Crystal & Symmetry & Case & Theory & Remark & Formation energy [eV] \\
\hline
BiAuCs₂ & Cmcm, No. 63 & Au_Cs⁰ defect, 32-atom supercell, referenced to the pure elements & DFT-HSE06 & doubtful: it includes the strain energy of another functional's geometry & 0.95 \\
SnCu₂AgSe₄ & I4̄2m, No. 121 & Sn_Se⁰ defect, 32-atom supercell, referenced to the pure elements & PET-OMAD-S (machine-learned potential) & - & 0.80 \\
Ba3RuCu2O9 & P-3m1 & neutral Cu vacancy, 30-atom cell, from the pure elements & DFT-r2SCAN & doubtful: the cells may be in different spin or electronic states, so their differences needn't come from the stated change & 3.07 \\
SnGa2O4 & Ama2 & neutral He interstitial, 42-atom cell, from the pure elements & r2SCAN+D3(BJ)-ATM & - & 0.28 \\
LiH₃Se₂O₆ & Pc, No. 7 & V_O⁰ defect (site 3 of 6), 48-atom supercell, referenced to the pure elements & SevenNet-l3i5 (machine-learned potential) & - & 2.31 \\
Zn5S2SeTe2 & R3m & neutral S vacancy (site 2 of 2), 40-atom cell, from the pure elements & DFT-HSE06 & doubtful: it includes the strain energy of another functional's geometry & 3.87 \\
Ga₃InAs₂Sb₂ & C2, No. 5 & In_As⁰ defect, 32-atom supercell, referenced to the pure elements & optPBE-vdW & doubtful: it includes the strain energy of another functional's geometry & 1.77 \\
Pb₆MgS₇ & P1̄, No. 2 & V_Pb⁰ defect (site 2 of 3), 28-atom supercell, referenced to the pure elements & DFT-r2SCAN & - & 2.58 \\